Simulation summary

At the r2SCAN meta-GGA level, CrIrTa2 (P4/mmm, #123) (-3.6% biaxial strain parallel to (001)) (remark: without LO-TO splitting) shows an ω_max(Γ) of 286 cm^-1.
According to HSE06 hybrid DFT, GeMg2Pt2Si3Sr2 (C2, #5) (remark: without LO-TO splitting) has an ω_max(Γ) of 384 cm^-1.
At the DFT (PBEsol) level, AgF6GaSn (P3, #143) (+3% equibiaxial strain in (0001), other strain components zero) (remark: without LO-TO splitting) shows an ω_max(Γ) of 487 cm^-1.
At the r2SCAN meta-GGA level, As4GaIn3 (P2/m, #10) (6 GPa) (remark: without LO-TO splitting) shows an ω_max(Γ) of 221 cm^-1.
According to r2SCAN meta-GGA, Ba2Cu2SSeTe (Cm, #8) (remark: without LO-TO splitting) has an ω_max(Γ) of 256 cm^-1.
According to HSE06 hybrid DFT, orthorhombic BCr (under +1.5% shear between [001] and [010]) (remark: without LO-TO splitting) has an ω_max(Γ) of 846 cm^-1.
According to vdW-DF2, InB2N2P (I-4m2) (remark: without LO-TO splitting) has an ω_max(Γ) of 832 cm^-1.
According to DFT (PBEsol), BeCd2S4Zn (R3m, #160) ([11-20] axis strained uniaxially by +1.2%) (remark: without LO-TO splitting) has an ω_max(Γ) of 602 cm^-1.
At the DFT (PBEsol) level, NPdZn3 (Pm-3m, #221) (remark: without LO-TO splitting) shows an ω_max(Γ) of 484 cm^-1.
According to r2SCAN meta-GGA, BaIrO6Si (P312, #149) (+2% strain along [11-20], no Poisson relaxation) (remark: without LO-TO splitting) has an ω_max(Γ) of 739 cm^-1.
At the HSE06 hybrid DFT level, AgSb2Sn (P4mm, #99) (remark: without LO-TO splitting) shows an ω_max(Γ) of 99 cm^-1.
According to MACE-MPA-0 (machine-learned potential), MoNiSi3Zr (Amm2, #38) (remark: without LO-TO splitting) has an ω_max(Γ) of 327 cm^-1.
According to HSE06 hybrid DFT, Ag2GaInSe2Te2 (C2, #5) (+1% biaxial strain parallel to (001)) (remark: without LO-TO splitting) has an ω_max(Γ) of 222 cm^-1.
According to MACE-MPA-0 (machine-learned potential), CuHg2InTe4 (Cm, #8) (remark: without LO-TO splitting) has an ω_max(Γ) of 153 cm^-1.
At the DFT (PBEsol) level, AgAlCl6Cs2 (Fm-3m, #225) (remark: without LO-TO splitting) shows an ω_max(Γ) of 315 cm^-1.
At the r2SCAN meta-GGA level, Y4PAsBi2 (P2/m) (on the lattice of Sc4PAsBi2) (remark: without LO-TO splitting) shows an ω_max(Γ) of 323 cm^-1.
According to HSE06 hybrid DFT, CoPd5 (P-62m) (remark: doubtful: the run may have ended in a false, metastable or unconverged electronic or spin state; without LO-TO splitting) has an ω_max(Γ) of 204 cm^-1.
According to r2SCAN meta-GGA, 1T-PtTe2 ([11-20] axis strained uniaxially by -0.5%) (remark: without LO-TO splitting) has an ω_max(Γ) of 169 cm^-1.
At the Tersoff (force field) level, GeSi7 (Cm, #8) (-0.8% biaxial strain parallel to (001)) (remark: without LO-TO splitting) shows an ω_max(Γ) of 538 cm^-1.
According to DFT (PBEsol), NaSbTe2 (R-3m, #166) (remark: without LO-TO splitting) has an ω_max(Γ) of 164 cm^-1.
According to r2SCAN meta-GGA, D019 Co3W (-1.5% biaxial strain parallel to (10-10)) (remark: without LO-TO splitting) has an ω_max(Γ) of 309 cm^-1.
According to r2SCAN meta-GGA, TiCr2 (Fd-3m) (+0.5% uniaxial strain along [111]) (remark: without LO-TO splitting) has an ω_max(Γ) of 409 cm^-1.
At the PET-OMat-S (machine-learned potential) level, Ge3S2Se2Sn (R3m, #160) (-0.5% biaxial strain parallel to (0001)) (remark: without LO-TO splitting) shows an ω_max(Γ) of 264 cm^-1.
At the PET-OMat-S (machine-learned potential) level, BiO2Y2 (I4/mmm, #139) (remark: without LO-TO splitting) shows an ω_max(Γ) of 520 cm^-1.